First-principles data

Within HSE06, Mg at the Ge position (MgGe) in α-quartz germanium(IV) oxide (P3_121) (remark: this charge state isn't settled) is found to have a shortest Mg–O bond length, q = +4 of 2.04 Å, a Mg displacement from the ideal lattice site, charge state +4 of 2.43 Å, a shortest Mg–O bond length, q = +3 of 1.86 Å, a Mg displacement from the ideal lattice site, charge state +3 of 2.28 Å, a shortest Mg–O bond length, q = +1 of 1.87 Å and a Mg displacement from the ideal lattice site, charge state +1 of 1.67 Å.
Within rev-vdW-DF2, the elementary step cyclo[CH2CH2CHCHCH]* → c-C5H6* + H* on IrAl(110) (Al/Ir termination) is found to have a C-H bond length in the transition state (breaking bond) of 1.48 Å, a ν‡ (magnitude of the imaginary frequency, fixed slab) of 555 cm-1, a net QTAIM charge on the adsorbate in the transition state of -0.11 e and an E_ZPE(TS) − E_ZPE(IS) of -0.17 eV.
H adatom on a freestanding 2H-MoSe2 monolayer was studied in rev-vdW-DF2 (remark: the same atoms are lower as another defect; such values missed their lab check), where its (1+/0) level relative to the valence band maximum equals 0.63 eV, its (1+/0) level's depth below the conduction band minimum equals 0.87 eV, its ε(+1/0) vs. vacuum equals -4.91 eV, its (0/1−) level relative to the valence band maximum equals 1.30 eV, its (0/1−) level's depth below the conduction band minimum equals 0.19 eV and its ε(0/-1) vs. vacuum equals -4.23 eV.
heavily doped InGaZnO4 (R3m) in which 3.1×10²¹ tantalum atoms per cm³ replace 25% of the indium atoms (ordered uncharged dopants in a crystal with separate gallium and zinc layers, r2SCAN-optimized lattice of the undoped material, spin-orbit effects ignored) was studied in LAK on r2SCAN geometries (remark: the same calculation in HSE06 missed its lab check), where its absorption-edge blueshift of the pristine host in the rigid-band approximation (RBA) at equivalent electron doping equals 1.960 eV, its electron optical mass (pristine host, rigid-band model, same carrier concentration) equals 0.646 mₑ and its unscreened plasma energy of the undoped host in the rigid-band approximation at the same electron concentration equals 2.56 eV.
Cl on Se's site in free-standing monolayer InSe was studied in rev-vdW-DF2 (remark: depends on the cell's size; such values missed their lab check), where its (0/1−) level relative to the valence band maximum equals 1.75 eV, its (0/1−) level's depth below the conduction band minimum equals -0.28 eV and its ε(0/-1) vs. vacuum equals -4.41 eV.
atomic H on O-precovered Mo(110) (9.1 O/nm²) (surface cell area 1.75 nm²) was studied in rev-vdW-DF2 (remark: this method missed its lab check on clean surfaces; the clean surface's cell may differ in width), where its ΔE_ads relative to the clean surface (positive = weaker adsorption) equals 0.16 eV.
The band of the umbrella of CH3 bonded to N (6 modes per cell) at the reacting site after the step N-H* + Hf(NMe2)4 → N-Hf(NMe2)3* + HNMe2 on β-Si3N4(0001) with 6.0 NH2 and 6.0 NH per nm² (1.5 nm² cell) was studied in PBEsol (remark: not checked against measurements; the product may have lower forms), where its out-of-plane IR intensity per cell equals 0.8 km/mol.
Within PBE0-D3(BJ)//ωB97X-D3(BJ), the gas-phase dissociative ionization e⁻ + iPrNH2 → CH3CH(CH2)NH2⁺ (rearranged) + H + 2 e⁻ (parent molecule: isopropylamine) is found to have a thermochemical threshold at 0 K of 8.93 eV.